Calculated properties

tetragonal Al$_{2}$Ir$_{3}$Mn (P4/mmm) was studied in PBEsol, where its density of states within about 0.4 eV of the Fermi level equals 0.419 states/eV per atom and its largest spin moment on one atom equals 3.386 μB.

Within LDA, L12 Pd$_{3}$V is found to have a density of states within about 0.4 eV of the Fermi level of 1.067 states/eV per atom, a spin polarisation near the Fermi level of 69.50 % and a largest spin moment on one atom of 1.172 μB.

A P atom occupying a Te lattice site (next to 1 Ca and 5 La) in tetragonal La$_{4}$CaTe$_{5}$ (I4/m) (1 out of 15) was studied in r2SCAN, where its lattice constant a equals 10.19 Å, its lattice constant c equals 6.441 Å, its mean distance from the doped site to its 6 nearest neighbours equals 2.963 Å and its change in volume per atom equals -1.217 %.

the (110) tetragonal Zn$_{4}$TaZr$_{5}$ surface (P4/mmm) (film thickness 9.4 Å) was studied in HSE06, where its density of states within about 0.2 eV of the Fermi level equals 0.681 states/eV per atom.

La substituting for Y (next to 2 Pt, 1 S and 3 Se) in Y4PtSe2S (P2/m) (1 in 16) was studied in r2SCAN+SOC, where its density of states within about 0.4 eV of the Fermi level equals 0.515 states/eV per atom.

Within LDA, the (100) surface of ScCuSSe (C2/m) (18.6 Å film) (remark: doubtful: it includes the strain energy of another functional's geometry) is found to have a surface energy of 0.55 J/m2.

monoclinic FeY$_{2}$C$_{2}$ (C2/m) was studied in r2SCAN, where its lattice constant a equals 10.91 Å, its lattice constant b equals 5.066 Å and its lattice constant c equals 6.681 Å.

Within r2SCAN, a neutral H interstitial in Sc2PBi (R-3m) (28-atom cell, from the pure elements) is found to have a defect formation energy of 0.74 eV.

Within r2SCAN+SOC, tetragonal GaTi$_{3}$N (P4/mbm) is found to have a density of states within about 0.2 eV of the Fermi level of 0.702 states/eV per atom.

A neutral Te monovacancy in tetragonal V$_{3}$Te$_{2}$ (I4/mmm) (25 atoms/cell) was studied in HSEsol, where its density of states within about 0.4 eV of the Fermi level equals 0.533 states/eV per atom.

Within vdW-DF-C09, tetragonal MoTiN (P4/nmm) is found to have a density of states within about 0.4 eV of the Fermi level of 0.567 states/eV per atom.

Within r2SCAN, a Ni atom occupying a Fe lattice site in tetragonal FeTlK$_{2}$O$_{4}$ (I$\bar{4}$) (1 out of 4) (remark: not the ground state) is found to have a calculated widest gap near the Fermi level of 0.645 eV and a calculated gap between filled and empty levels of 0.645 eV.